DFT results

1. LiZrNO in Pmmn: SevenNet-l3i5+D3(BJ) (machine-learned potential) formation energy -2.2 eV per atom
2. ordered In0.6Al0.4P in No. 44: PBEsol+D3(BJ) (remark: doubtful: it includes the strain energy of another functional's geometry) formation energy -0.3 eV per atom
3. magnesium metavanadate in No. 12: MS2 (remark: doubtful: it includes the strain energy of another functional's geometry) formation energy -2.5 eV per atom; vs lab value: formation enthalpy -2200.5 kJ/mol (298 K)
4. Ge3C in Imm2: r²SCAN+SOC formation energy 0.7 eV per atom
5. KNaCu2Se2 in No. 164: r²SCAN formation energy -0.8 eV per atom
6. YPt3Ga4 in P4/mmm: LDA (remark: doubtful: it includes the strain energy of another functional's geometry) formation energy -0.8 eV per atom
7. ScZrGa4 in No. 216: r²SCAN formation energy -0.6 eV per atom
8. CdZn3SnO6 in No. 160: HSE06 formation energy -1.4 eV per atom
9. GeSbAs2 in No. 8: PBEsol+SOC (remark: doubtful: it includes the strain energy of another functional's geometry) formation energy 0.0 eV per atom
10. CsAlC2O6 in R-3: LDA (remark: doubtful: it includes the strain energy of another functional's geometry) formation energy -2.2 eV per atom
11. Hf2ZnGa5 in Cmmm: PBEsol formation energy -0.4 eV per atom
12. Ti3NbAl2C2 in No. 156: OFR2 formation energy -0.8 eV per atom
13. Rb2ZrBr6 in No. 225: r²SCAN+D3(BJ) formation energy -2.1 eV per atom
14. BaMgGa2Al in No. 119: LDA formation energy -0.4 eV per atom
15. LiYNiSi in No. 216: PBEsol formation energy -0.6 eV per atom
16. ZrNi4In in No. 216: MS-B86bl formation energy -0.4 eV per atom
17. KTlIn2Cl4 in No. 10: vdW-DF2 formation energy -1.6 eV per atom
18. InGa2Sb3 in No. 119: LDA (remark: doubtful: it includes the strain energy of another functional's geometry) formation energy -0.1 eV per atom
19. Mg2Zn3Se3TeS in Cm: PET-OMat-S (machine-learned potential) formation energy -0.9 eV per atom
20. CsVAs2 in Fd-3m: PBEsol formation energy -0.2 eV per atom
21. Ba3Hg2Cd2As4 in P-3m1: MACE-MPA-0 (machine-learned potential) formation energy -0.6 eV per atom
22. ScCu2 in No. 191: PBEsol formation energy -0.2 eV per atom
23. Sc2SiS in R-3m: PBEsol formation energy -1.3 eV per atom
24. HfTi2S3 in No. 190: r²SCAN formation energy -1.7 eV per atom
25. beta1-divanadium hydride: PET-OMAD-S (machine-learned potential) formation energy -0.2 eV per atom
26. BaIr3B2 in P6/mmm: PET-OMat-S (machine-learned potential) formation energy -0.3 eV per atom
27. Si3GeC4 in P-43m: RPA@r²SCAN formation energy -0.2 eV per atom
28. Ba2MgS2Cl2 in No. 139: r²SCAN formation energy -2.4 eV per atom
29. Cd2Hg2SeSTe2 in No. 6: MS2 (remark: doubtful: it includes the strain energy of another functional's geometry) formation energy -0.3 eV per atom
30. TaNb5C6 in P-6: LDA (remark: doubtful: it includes the strain energy of another functional's geometry) formation energy -0.1 eV per atom
31. Mg2LuZn4 in I4/mmm: PET-OMAD-S (machine-learned potential) formation energy -0.2 eV per atom
32. Sc2AsSe in No. 123: mBEEF formation energy -1.6 eV per atom